crystal	space group	functional	plasma frequency ωp [eV]	root-mean-square Fermi velocity [×10⁵ m/s]	product of resistivity and mean free path [×10⁻¹⁶ Ω m²]	ħω_p,min [eV]	ωp,max [eV]	ρ0λ along the best axis [×10⁻¹⁶ Ω m²]
VS2	R-3m	r2SCAN+rVV10	0.78	1.83	187	0.38	0.91	138